Calculated properties

Calculations on ordered Mg0.5Cd0.5Te [I-42d, No. 122] with r²SCAN+D3(BJ)+SOC yield a V/N of 33.9 Å³/atom. With MS1, we obtain for the (010) surface of AlNaSe2 [C2/c, No. 15] (8.8 Å film) an electron affinity (EA) of 2.57 eV. With GGA-PBEsol, we obtain for the neutral helium interstitial in PdTa5 [P4/mmm, No. 123] (24-atom cell, from the pure elements) a ΔEf of 3.32 eV. Calculations on a rhodium atom occupying a hafnium lattice site in tetragonal perovskite HfSrO3 (1 in 6) with PBEsol+SOC yield a total spin magnetic moment of the cell of 0.979 μB, a largest single-site spin moment (m_max) of 0.541 μB and a largest magnitude of the atomic orbital moment μL of 0.177 μB. Calculations on TaVN [P3m1] with GGA-PBEsol yield a mean density of states in a window of roughly ±0.4 eV centred on EF of 0.498 states/eV per atom. Calculations on the (100) surface of ZnCuSrGe2 [P4/nmm, No. 129] (6.4 Å film) with r²SCAN yield an E_surf of 0.86 J/m². Calculations on a nitrogen atom occupying a selenium lattice site (next to 1 Ga and 3 Ni) in GaNi5Se8 [I-4m2, No. 119] (1 in 16) with PET-OMAD-S (machine-learned potential) yield an energy of substitution of 1.85 eV. With r²SCAN+D4, we obtain for neutral interstitial fluorine in HgRbCsF6 [P3m1, No. 156] (27-atom cell, from the pure elements) (remark: doubtful: the cells may differ in a second way, such as a distortion that only some of them made, so their differences needn't come from the stated change) a ΔEf of 0.12 eV. Calculations on Sn2RhZnSr [P4/nmm, No. 129] with MACE-MPA-0 (machine-learned potential) yield a K0 of 57 GPa. Calculations on the (100) surface of CaMnF6 [C2/m] (3.9 Å film) with GGA-PBEsol yield a theoretical VBM–CBM gap of 1.75 eV. With rVV10, we obtain for a neutral fluorine monovacancy (next to 1 In and 1 Ni) in NiInAg2F8 [P2/m, No. 10] (24-atom cell) a mean density of states in a window of roughly ±0.4 eV centred on EF of 0.418 states/eV per atom, a spin polarization around the Fermi energy of -6.79 %, a total spin magnetic moment of the cell of 3.72 μB and a largest single-site spin moment (m_max) of 1.682 μB. With HSE03, we obtain for the (100) surface of CsSbF4 [C2] (7.5 Å film) an electron affinity (EA) of 1.96 eV.